DFT results

Within PBEsol ΔSCF on r²SCAN geometries, a vacancy of Al next to a vacancy of N in wurtzite AlN [P63mc] (charge 0, atom: N with 3 Al at 1.78 to 1.80 Å, 2.1 Å from the defect) (remark: such values missed their lab check) is found to have a N 1s core-level binding energy shift from the defect-free crystal of -1.81 eV.
Within rev-vdW-DF2, Ru(cyclo[CCHCHCHCH]) on the Ru(0001) surface is found to have a net Bader charge of the adsorbate of -0.41 e, an adsorption-induced work function change at a coverage of one adsorbate per 1.02 nm² of -0.92 eV and a top harmonic vibrational frequency of the adsorbed species of 3102 cm^-1.
A surface Ni atom (bonded to 6 Al and 4 Ni, and to Si of the adsorbate; 0.1 Å below the adsorbate-free surface's top heavy atom) beside reacted SiMeCl3 (split into CH3Cl2Si (on Ni) and Cl (on Al and Ni)) on pristine NiAl(110) (coverage 1.08 per nm²) was studied in PBEsol ΔSCF on r²SCAN+rVV10 geometries (remark: its lab check passed, but had no case like this; other products may be lower), where its BE(Ni 2p3/2) relative to the Fermi edge with single-line experimental calibration equals 853.45 eV and its Ni 2p3/2 BE shift from the substrate signal equals 0.58 eV.
A Cl atom (bonded to Si; one of 5 alike) of intact adsorbed Si2Cl6 on Ir(111), with a quarter layer of O in fcc hollows (2×2) (coverage 0.98 per nm²) was studied in PBEsol ΔSCF on r²SCAN+rVV10 geometries (remark: its lab check passed, but had no case like this; at best metastable, as a reacted form is lower; a charge-transfer final state, so the main line may lie higher), where its BE(Cl 2p3/2) relative to the Fermi edge with single-line experimental calibration equals 199.75 eV.
Within transition-state theory on optB88-vdW//r²SCAN+rVV10 (no better than guessing on published processes), the initial uptake of bis(cyclopentadienyl)ruthenium after the inhibitor trimethoxy(propyl)silane (100 Pa; a layer with a one-molecule gap in each cell wherever it stays) on clean Ru(0001) surface versus an a-SiO₂ surface with 4.1 OH groups per nm² (precursor at 10 Pa) (remark: r2SCAN+rVV10 missed its lab check on sticking probabilities; first steps on ideal surfaces, not a film's selectivity; one patch of a glass that a learned potential made; the slab has a lower form; this approach missed its lab check on selectivity; uptake on Ru(0001) is rough) is found to have a log10 of the relative uptake rate on Ru(0001) versus SiO₂ at 250 °C of 17.2 and a log10 of the relative uptake rate on Ru(0001) versus SiO₂ at 350 °C of 14.5.
Within optB88-vdW//rev-vdW-DF2, Cl adatom on Ni(111) (remark: the same calculation in rev-vdW-DF2 missed its lab check) is found to have a binding energy to the surface (negative if bound) of -3.60 eV and a ΔE_form (ref. HCl(g) and H₂(g)) of -1.40 eV.
A P_O center in c-In₂O₃ (net spin 1 μB at charge +4 and 0 μB at charge +3) was studied in HSE06 (remark: it has rearranged away from the named sites; one charge is never the lowest (negative U)), where its (+3/+4) transition level above the valence band equals 1.38 eV and its (+3/+4) transition level below the conduction band equals 1.23 eV.
Within PBE0-D3(BJ)//ωB97X-D3(BJ), the gas-phase EI fragmentation ZrClBr + e⁻ → [ZrCl]⁺ + Br + 2e⁻ (remark: not checked against measurements) is found to have a minimum energy thermochemically required for the reaction at 0 K of 11.25 eV.
Within r²SCAN+rVV10, the band of the O-H stretch of OH bonded to Hf and Si (one mode per cell) at the reacting site before the step Hf-O-H* + HfCl4 → Hf-O-HfCl3* + HCl (earlier: HfCl4 binds at O-H and loses Cl as HCl, then H2O replaces the grafted group's Cl with OH, releasing HCl (three times)) on α-cristobalite SiO₂(101) surface with 4.9 single silanol groups per nm² (1.6 nm² cell) (remark: not checked against measurements) is found to have a surface-normal component of the infrared intensity per cell of 14 km/mol.
Within ωB97M-V//r²SCAN+rVV10, the ligand transfer F* + Si(CH3)4 → CH3* + SiF(CH3)3, which hands CH3 to a top Al atom (originally bonded to 5 F) on α-AlF3(11-20) (1.39 nm² cell) (remark: not checked against measurements) is found to have an adsorption energy before reaction (negative if bound) of -0.65 eV, a reaction energy from the separated reactants to the separated products of 0.14 eV, a reaction energy from the separated reactants to the adsorbed products, before desorption of -0.70 eV and a desorption energy of the product molecule of 0.83 eV.
Within r²SCAN+rVV10, the Wulff shape of antipolar orthorhombic (Pbca) ZrO2 (long axis a, with water at a chemical potential of -1.5 eV from a free molecule's energy at 0 K, built from the faces (001), (010), (011), (100), (201), (210), (211)) (remark: not checked against measurements) is found to have an area share of the (210) faces of 0.0 %.
HCl(ads) + O(ads) → OH(ads) + Cl(ads) on Ni/Si-terminated NiSi(111) was studied in harmonic transition-state theory on r²SCAN+rVV10//rev-vdW-DF2 (remark: the same calculation in rev-vdW-DF2 missed its lab check on barriers), where its log10(kf/s⁻¹) at 200 °C, per site at unit coverages equals 11.6, its log10(kf/s⁻¹) at 300 °C, per site at unit coverages equals 11.5, its log10(kf/s⁻¹) at 400 °C, per site at unit coverages equals 11.5 and its log10 of the reverse rate constant in s⁻¹ at 300 °C, per site at unit coverages equals -1.2.
Within r2SCAN, a Sn_In center in CuAu-type In₀.₅Ga₀.₅As (In and Ga in alternate (001) planes (the real alloy is mostly random), charge +1) (remark: such values missed their lab check; one k-point can split like atoms by about 0.3 eV) is found to have an As 3d ΔBE (initial state, defective minus perfect crystal, 4-atom average at 2.6 Å from the defect center) of 0.55 eV.
oxygen-deficient ferroelectric o-phase HfO₂ (Pca2_1), uncompensated, O-site vacancy fraction 3.12% ((001) film at +2% biaxial strain, Hf32O62 cell, single domain, axis 1 the long one and 3 along the polarization as counted from fluorite) was studied in r²SCAN+rVV10 (remark: not checked against measurements), where its elastic tensor component C11 equals 299 GPa, its elastic tensor component C22 equals 378 GPa, its elastic tensor component C33 equals 338 GPa, its elastic tensor component C23 equals 107 GPa, its elastic tensor component C13 equals 79 GPa and its elastic tensor component C12 equals 95 GPa.
Within PBEsol on r²SCAN geometries, W-site Al in amorphous Ru₄₆W₂₈N₂₆ (mean over sites) (remark: not checked against measurements; a learned potential made the glass; only 2 sites gave a value) is found to have a substitutional energy with respect to bulk aluminum and bulk tungsten of -0.29 eV.
Ruddlesden-Popper Sr2TiO4 with 4 Pb for Sr in 4 formula units (lowest arrangement found, stress-free, space group P21/m) was studied in r²SCAN+rVV10 (remark: not checked against measurements), where its O contribution to the valence band maximum equals 0.76, its Pb contribution to the valence band maximum equals 0.22, its relative contribution of Ti orbitals to the CB edge equals 0.86 and its relative contribution of O orbitals to the CB edge equals 0.11.